First-principles data

TiTe4 (P4/mcc), (110) surface, 18.2 Å film / r2SCAN+SOC / mean density of states in a window of roughly ±0.2 eV centred on E_F 0.290 states/eV per atom
CaCuSb (P63/mmc), neutral Sb vacancy, 24-atom cell / r²SCAN (remark: doubtful: the average over energy may be far from the value at the Fermi level itself, and can even change the other way) / mean density of states in a window of roughly ±0.4 eV centred on E_F 0.171 states/eV per atom
Bi5Se8 (F-43m) / r2SCAN+D4+SOC / mean density of states in a window of roughly ±0.4 eV centred on E_F 0.343 states/eV per atom
Co6Hf2ZrSi6 (C2/m), substitutional Fe impurity at the Co site (site 2 of 2), 1 out of 12 / r2SCAN+SOC / mean density of states in a window of roughly ±0.4 eV centred on E_F 0.472 states/eV per atom
YCu2Zn (Pnma), neutral Cu vacancy defect (9-fold site), 32-atom supercell, elemental reference states / LDA (remark: doubtful: it includes the strain energy of another functional's geometry) / formation energy 0.93 eV
InAl2N2P (Cm), neutral P vacancy (next to 4 Al), 36-atom cell, from the pure elements / r2SCAN+rVV10 / formation energy 3.45 eV
BaCa2ScTi2O9 (P-3m1) / HSE06 / formation energy per atom -3.04 eV atom⁻¹
HfZr3V3N7 (R3m) / PET-OMAD-S (machine-learned potential) / formation energy per atom -1.58 eV atom⁻¹
Sr2GeO4 (P21/m) / rigid-ion Morse (force field) / atomic volume 16.8 Å^3/atom
Mn2Cr3AlS8 (R-3m) / r²SCAN / length of lattice vector a 7.149 Å / cell length c 17.46 Å
Rb2PuO2Br4 (C2/m) / GGA-PBEsol / highest spin moment of any atom 2.412 μB
In7GaSe6S2 (P3m1), substitutional Pb impurity at the In site (site 2 of 7), 1 out of 21 / r2SCAN+D3(BJ) / ΔE_sub 1.46 eV
RbAgC2 (P4/mmm), (110) surface, slab thickness = 18.9 Å / GGA-PBEsol / ionization potential (IP) 5.03 eV
YPd6Cu6 (C2/m), substitutional Cd impurity at the Pd site (site 3 of 3), 1 out of 12 / GGA-PBEsol / ΔE_sub 0.08 eV
InFeIr2O7 (Imma) / LDA (remark: not the ground state; doubtful: it includes the strain energy of another functional's geometry) / ΔE_mix vs. Fd-3m In2Ir2O7 and Fd-3m Fe2Ir2O7 -11.24 meV per atom
ordered GeS0.25Se0.75, substitutional Te impurity at the Se site (site 1 of 2) in a sheet, 16.7% Te doping / HLE17 / ionization potential (IP) 5.56 eV